Simulation summary

Calculations on wurtzite Ga0.75Sc0.25N alloyed with La at 2.08% of the cation sites (stress-free, one Ga35Sc12LaN48 SQS, most favourable unconstrained ferroelectric reversal path identified in a cell of 48 f.u.) with PBEsol (remark: not checked against measurements) yield an activation barrier for ferroelectric switching of 89.2 meV per formula unit. Calculations on polar orthorhombic (Pca21) HfO2 with N on 6.25% of the anion sites and compensating vacancies on 3.12% of the O sites (unclamped Hf32O58N4 supercell, homogeneous polarization inversion that interconverts the polar and nonpolar layers) with PBEsol (remark: not checked against measurements) yield an activation barrier for ferroelectric switching of 55.7 meV per formula unit, an energy of the switched state referenced to the as-built state, dopants staying on the same sites of 35.9 meV per formula unit and a spontaneous polarisation along c, taken as half the switched charge of 47.6 μC/cm². With PBEsol, we obtain for La,Al-codoped polar orthorhombic (Pca2_1) ZrO2 with La on 6.25% and Al on 6.25% of the cation sites and compensating vacancies on 3.12% of the O sites (unstressed, a single quasi-random Zr28La2Al2O62 supercell, uniform P reversal in which polar and spacer layers trade places) (remark: not checked against measurements; the polar phase is strongly distorted; includes an atom's hop to another site) an activation barrier for ferroelectric switching of 31.2 meV per formula unit, an energy of the switched state referenced to the as-built state, dopants staying on the same sites of 24.0 meV per formula unit and a spontaneous polarisation along c, taken as half the switched charge of 42.6 μC/cm². Calculations on polar orthorhombic (Pca21) Hf0.5Zr0.5O2 with Te on 3.12% of the cation sites (stress-free, one quasi-random Zr16Hf15TeO64 cell, uniform polarization reversal with oxygen crossing the cation planes, through Pbcm) with LDA (remark: not checked against measurements) yield an activation barrier for ferroelectric switching of 153.4 meV per formula unit, an energy of the switched state referenced to the as-built state, dopants staying on the same sites of 0.3 meV per formula unit and a spontaneous polarisation along c, taken as half the switched charge of 68.3 μC/cm². Calculations on the polar Pca2₁ phase of Hf0.5Zr0.5O2 with 6.25 cat.% Sc and compensating vacancies on 1.56% of O sites (biaxially strained (+1%) (001) film, single Hf15Zr15Sc2O63 SQS, coherent polarization reversal, O-crossing path through Pbcm (cation planes traversed)) with LDA (remark: not checked against measurements) yield an activation barrier for ferroelectric switching of 147.5 meV per formula unit, an energy of the switched state referenced to the as-built state, dopants staying on the same sites of 2.2 meV per formula unit and a spontaneous polarisation along c, taken as half the switched charge of 66.8 μC/cm². With r2SCAN, we obtain for the polar Pca2₁ phase of ZrO2 with 6.25 cat.% Y and compensating vacancies on 1.56% of O sites ((111) film, -2% biaxial strain, Zr30Y2O63 SQS cell, homogeneous polarization switching with polar and spacer layers interchanged) (remark: not checked against measurements) an activation barrier for ferroelectric switching of 30.8 meV per formula unit, an energy of the switched state referenced to the as-built state, dopants staying on the same sites of 19.3 meV per formula unit and a spontaneous polarisation along c, taken as half the switched charge of 49.9 μC/cm². Calculations on wurtzite Ga0.75Sc0.25N alloyed with Lu at 2.08% of the cation sites (stress-free, one Ga35Sc12LuN48 SQS, most favourable unconstrained ferroelectric reversal path identified in a cell of 48 f.u.) with LDA (remark: not checked against measurements) yield an activation barrier for ferroelectric switching of 89.3 meV per formula unit. Calculations on polar orthorhombic (Pca21) ZrO2 (stress-free, uniform polarization reversal with the polar and spacer layers swapping roles) with RPA@r2SCAN on r2SCAN+rVV10 geometries (remark: not checked against measurements; the band's highest image may be no saddle; another path to the same state is lower) yield an activation barrier for ferroelectric switching of 101.7 meV per formula unit. With LDA, we obtain for wurtzite AlN with Gd on 16.7% of the cation sites (stress-free, one quasi-random Al40Gd8N48 cell, uniform polarization reversal through the layered hexagonal structure) (remark: not checked against measurements) an activation barrier for ferroelectric switching of 219.3 meV per formula unit and an energy of the switched state referenced to the as-built state, dopants staying on the same sites of 6.7 meV per formula unit. With r2SCAN+rVV10, we obtain for wurtzite Al0.75Sc0.25N alloyed with In at 4.17% of the cation sites (stress-free, single Al34Sc12In2N48 special quasirandom structure, collective polarization reversal through the hexagonal-BN-like intermediate) (remark: not checked against measurements) an activation barrier for ferroelectric switching of 143.1 meV per formula unit, an energy of the switched state referenced to the as-built state, dopants staying on the same sites of 7.0 meV per formula unit and a spontaneous polarisation along c, taken as half the switched charge of 117.4 μC/cm². Calculations on wurtzite AlN alloyed with Ga at 66.7% of the cation sites (stress-free, single Ga32Al16N48 special quasirandom structure, collective polarization reversal through the hexagonal-BN-like intermediate) with HSE06 on r2SCAN+rVV10 geometries (remark: not checked against measurements) yield an activation barrier for ferroelectric switching of 433.7 meV per formula unit. With PBEsol, we obtain for polar orthorhombic (Pca21) HfO2 with La on 6.25% of the cation sites, Sc on 6.25% of the cation sites and compensating vacancies on 3.12% of the O sites (stress-free, one quasi-random Hf28La2Sc2O62 cell, uniform polarization reversal with the polar and spacer layers swapping roles) (remark: not checked against measurements) an activation barrier for ferroelectric switching of 55.7 meV per formula unit, an energy of the switched state referenced to the as-built state, dopants staying on the same sites of 20.7 meV per formula unit and a spontaneous polarisation along c, taken as half the switched charge of 44.2 μC/cm². With HSE06 on r2SCAN+rVV10 geometries, we obtain for wurtzite GaN with La on 25% of the cation sites (stress-free, one quasi-random Ga36La12N48 cell, lowest unconstrained path found for polarization reversal in 48 formula units) (remark: not checked against measurements) an activation barrier for ferroelectric switching of 48.8 meV per formula unit. Calculations on Gd,Ce-codoped polar orthorhombic (Pca2_1) HfO2 with Gd on 6.25% and Ce on 3.12% of the cation sites and compensating vacancies on 1.56% of the O sites (zero stress, single Hf29Gd2CeO63 SQS, homogeneous polarization switching via Pbcm, O ions crossing the cation planes) with LDA (remark: not checked against measurements) yield an activation barrier for ferroelectric switching of 157.7 meV per formula unit, an energy of the switched state referenced to the as-built state, dopants staying on the same sites of 17.5 meV per formula unit and a spontaneous polarisation along c, taken as half the switched charge of 68.4 μC/cm². Calculations on wurtzite GaN alloyed with In at 33.3% of the cation sites ((0001) film biaxially strained by -2%, one Ga32In16N48 SQS, P reversal in 48 f.u., lowest path found, path unconstrained) with HSE06 on r2SCAN+rVV10 geometries (remark: not checked against measurements) yield an activation barrier for ferroelectric switching of 106.2 meV per formula unit. Calculations on polar orthorhombic ZrO2 containing Sn on 6.25% of cation sites and uncompensated V_O on 3.12% of O sites (zero stress, single Zr30Sn2O62 SQS, homogeneous polarization switching via Pbcm, O ions crossing the cation planes) with r2SCAN (remark: not checked against measurements) yield an activation barrier for ferroelectric switching of 126.0 meV per formula unit, an energy of the switched state referenced to the as-built state, dopants staying on the same sites of 0.0 meV per formula unit and a spontaneous polarisation along c, taken as half the switched charge of 67.5 μC/cm².